Computed values

compound & space group & system & functional & remark & result \\
\hline
hexagonal lanthana & P3̄m1, trigonal & substitutional Cu on the La site, charge +2, spin 1, about C1 symmetry, nucleus: O with 3 La at 2.28 to 2.36 Å, 3.23 Å from the atom with the most spin & HSE & a lower, rearranged state exists & isotropic ¹⁷O hyperfine coupling a -3.60 MHz; axial ¹⁷O hyperfine coupling b (A∥ = a + 2b) -3.56 MHz; quadrupole coupling eQVzz/h of ¹⁷O -1.76 MHz; field-gradient asymmetry η 0.39; net spin on the atom (in its Voronoi cell) 0.049 electrons; net s spin on the atom (in its PAW sphere) 0.001 electrons \\
α-quartz silicon dioxide & P3₂21, trigonal & complex of substitutional Hf on the Si site and substitutional Hf on the Si site, charge +1, spin 1/2, about C1 symmetry, nucleus: O with 2 Hf at 2.08 to 2.14 Å, with the most spin & r2SCAN on HSE06 geometries & in a test radical the isotropic part was over 25% off the all-electron value & isotropic ¹⁷O hyperfine coupling a -90.3 MHz; axial ¹⁷O hyperfine coupling b (A∥ = a + 2b) -120 MHz \\
periclase (magnesia) & - & complex of substitutional Al on the Mg site and substitutional Sc on the Mg site, charge +1, spin 1/2, about C2v symmetry, nucleus: O with 1 Al at 1.96 Å and 5 Mg at 2.10 to 2.23 Å, 4.62 Å from the atom with the most spin, mean of 2 alike & r2SCAN on HSE06 geometries & in a test radical the isotropic part was over 25% off the all-electron value & isotropic ¹⁷O hyperfine coupling a -12.7 MHz; axial ¹⁷O hyperfine coupling b (A∥ = a + 2b) -0.20 MHz \\
monoclinic hafnia & - & complex of substitutional Sn on the Hf site and Cu at an interstitial site, charge 0, spin 1/2, about C1 symmetry, nucleus: O with 2 Hf at 2.02 to 2.10 Å and 1 Sn at 2.15 Å, 2.15 Å from the atom with the most spin & PBEsol on HSE06 geometries & this charge is never the stable one & isotropic ¹⁷O hyperfine coupling a -74.5 MHz; axial ¹⁷O hyperfine coupling b (A∥ = a + 2b) -11.6 MHz; quadrupole coupling eQVzz/h of ¹⁷O 1.72 MHz; net spin on the atom (in its Voronoi cell) 0.079 electrons \\
m-zirconium dioxide & - & complex of substitutional Si on the Zr site and an O self-interstitial, charge -1, spin 1/2, about C1 symmetry, nucleus: O with 3 Zr at 2.01 to 2.16 Å and 1 O at 2.29 Å, 2.29 Å from the atom with the most spin & HSE & this charge is never the stable one & isotropic ¹⁷O hyperfine coupling a -4.86 MHz; axial ¹⁷O hyperfine coupling b (A∥ = a + 2b) -4.77 MHz; quadrupole coupling eQVzz/h of ¹⁷O 2.63 MHz; field-gradient asymmetry η 0.29; net spin on the atom (in its Voronoi cell) 0.024 electrons; net s spin on the atom (in its PAW sphere) 0.001 electrons \\
alpha-aluminum oxide & R3̄c, rhombohedral & complex of substitutional Ga on the Al site and an O vacancy defect, charge -1, spin 1/2, about C1 symmetry, nucleus: O with 3 Al at 1.75 to 1.85 Å, 2.56 Å from the atom with the most spin & HSE & - & isotropic ¹⁷O hyperfine coupling a -99.6 MHz; axial ¹⁷O hyperfine coupling b (A∥ = a + 2b) -11.3 MHz; quadrupole coupling eQVzz/h of ¹⁷O 3.10 MHz; field-gradient asymmetry η 0.36; net spin on the atom (in its Voronoi cell) 0.081 electrons; net s spin on the atom (in its PAW sphere) 0.011 electrons \\
anatase titania & I4₁/amd, tetragonal & complex of substitutional N on the O site and substitutional Y on the Ti site, charge -1, spin 1/2, about C2v symmetry, nucleus: O with 2 Ti at 1.85 to 1.93 Å and 1 Y at 2.14 Å, 2.73 Å from the atom with the most spin, mean of 2 alike & PBEsol on HSE06 geometries & this charge is never the stable one & isotropic ¹⁷O hyperfine coupling a -0.11 MHz; axial ¹⁷O hyperfine coupling b (A∥ = a + 2b) 0.69 MHz; quadrupole coupling eQVzz/h of ¹⁷O -0.27 MHz; net spin on the atom (in its Voronoi cell) 0.005 electrons \\
ordered Hf₀.₅Zr₀.₅O₂ & Pc, monoclinic & complex of substitutional Al on the Hf site and substitutional Ti on the Hf site, polar orthorhombic phase, Hf and Zr in alternate (001) planes, charge 0, spin 1/2, about C1 symmetry, nucleus: O with 1 Al at 1.87 Å, 1 Zr at 2.25 Å and 1 Ti at 2.71 Å, with the most spin & PBEsol on HSE06 geometries & a lower, rearranged state exists & isotropic ¹⁷O hyperfine coupling a -28.4 MHz; axial ¹⁷O hyperfine coupling b (A∥ = a + 2b) -91.7 MHz; quadrupole coupling eQVzz/h of ¹⁷O -9.15 MHz; net spin on the atom (in its Voronoi cell) 0.604 electrons \\
argutite (germania) & - & substitutional Zn on the Ge site, charge 0, spin 1, about Cs symmetry, nucleus: O with 2 Ge at 1.87 to 1.91 Å and 1 Zn at 1.97 Å, 3.07 Å from the atom with the most spin & HSE & - & isotropic ¹⁷O hyperfine coupling a -22.5 MHz; axial ¹⁷O hyperfine coupling b (A∥ = a + 2b) -28.3 MHz; quadrupole coupling eQVzz/h of ¹⁷O 10.5 MHz; field-gradient asymmetry η 0.49; net spin on the atom (in its Voronoi cell) 0.344 electrons; net s spin on the atom (in its PAW sphere) 0.008 electrons \\
beta-gallium(III) oxide & C2/m, monoclinic & complex of substitutional Cl on the O site and substitutional N on the O site, charge +1, spin 1/2, on the O site with 3 Ga at a mean 1.91 Å and the O site with 3 Ga at a mean 1.87 Å, about C1 symmetry, nucleus: O with 3 Ga at 1.80 to 1.95 Å, 2.97 Å from the atom with the most spin & PBEsol on HSE06 geometries & - & isotropic ¹⁷O hyperfine coupling a -2.87 MHz; axial ¹⁷O hyperfine coupling b (A∥ = a + 2b) -5.04 MHz; quadrupole coupling eQVzz/h of ¹⁷O 6.13 MHz; net spin on the atom (in its Voronoi cell) 0.030 electrons \\
wurtzite zinc(II) oxide & P6₃mc, hexagonal & complex of substitutional Ag on the Zn site and a Zn vacancy defect, charge 0, spin 1/2, about Cs symmetry, nucleus: O with 4 Zn at 1.97 to 1.98 Å, 2.98 Å from the atom with the most spin, mean of 2 alike & DD-PBE0 on HSE06 geometries & - & isotropic ¹⁷O hyperfine coupling a -3.78 MHz; axial ¹⁷O hyperfine coupling b (A∥ = a + 2b) -5.64 MHz; quadrupole coupling eQVzz/h of ¹⁷O -0.47 MHz; net spin on the atom (in its Voronoi cell) 0.030 electrons \\
tetragonal STO & - & substitutional Tc on the Ti site, charge +1, spin 1, about C1 symmetry, nucleus: O with 2 Ti at 1.87 to 2.04 Å and 2 Sr at 2.73 Å, 4.37 Å from the atom with the most spin, mean of 2 alike & PBEsol on HSE06 geometries & some of the distortion may be the host's own & isotropic ¹⁷O hyperfine coupling a -0.46 MHz; axial ¹⁷O hyperfine coupling b (A∥ = a + 2b) -0.82 MHz; quadrupole coupling eQVzz/h of ¹⁷O -0.43 MHz; net spin on the atom (in its Voronoi cell) 0.010 electrons \\